Pb6SnSSe6 in #160 by DFT (PBEsol) → elastic constant C44 48.65 GPa, Poisson's ratio (Hill average) 0.265, longitudinal speed of sound in a polycrystal 3.451 km/s, transverse speed of sound in a polycrystal 1.952 km/s, elastic Debye temperature 213.6 K
MnSi in Pm-3m by DFT (PBEsol) → elastic constant C44 140.5 GPa, Poisson's ratio (Hill average) 0.290, longitudinal speed of sound in a polycrystal 7.933 km/s, transverse speed of sound in a polycrystal 4.313 km/s, elastic Debye temperature 652.3 K; vs measured: MnSi (phase not stated): Debye temperature 660 K (from elastic constants, calculated from measured elastic constants)
CrCu4Rh2Pd in #115 by PET-OMat-S (machine-learned potential) → elastic constant C44 74.79 GPa, Poisson's ratio (Hill average) 0.339, longitudinal speed of sound in a polycrystal 4.876 km/s, transverse speed of sound in a polycrystal 2.409 km/s, elastic Debye temperature 342.6 K
ScMnC2 in P4/nmm by PET-OMat-S (machine-learned potential) → elastic constant C44 64.50 GPa, Poisson's ratio (Hill average) 0.301, longitudinal speed of sound in a polycrystal 8.037 km/s, transverse speed of sound in a polycrystal 4.287 km/s, elastic Debye temperature 653.3 K